Calculated properties

PBEsol on HSE06 geometries predicts that the complex formed by a N-on-O substitution and the O vacancy in ZnO (charge +2, spin 1/2, about Cs symmetry, nucleus: Zn with 1 N at 1.94 Å and 3 O at 1.98 Å, 1.94 Å from the atom with the most spin) has an eQV_zz/h (⁶⁷Zn) of -14.0 MHz and a spin-up minus spin-down electron count in the atom's Voronoi cell of 0.019 electrons.

HSE predicts that the complex formed by a W-on-In substitution and the Ga vacancy in InGaZnO4 in P2/m, monoclinic (Ga and Zn ordered in rows, charge +2, spin 1, on the In site with 6 O at a mean 2.19 Å, about C1 symmetry, nucleus: Zn with 4 O at 1.92 to 2.00 Å, 4.09 Å from the atom with the most spin) (remark: the sign means little, as η is near 1) has an eQV_zz/h (⁶⁷Zn) of -12.3 MHz and a η of 0.93.

DD-PBE0 on HSE06 geometries gives the complex formed by a substitutional N impurity and a substitutional Zn impurity in Si (charge 0, spin 1/2, about Cs symmetry, nucleus: Zn with 3 Si at 2.39 to 2.48 Å and 1 N at 2.40 Å, part of the defect, 2.48 Å from the atom with the most spin) an eQV_zz/h (⁶⁷Zn) of -30.2 MHz and a spin-up minus spin-down electron count in the atom's Voronoi cell of 0.104 electrons.